Compound	Space group	System	Theory	Calculated band gap [eV]
CdAlS2Cl	P2/m	at 3 GPa	HSE06@PBE	2.37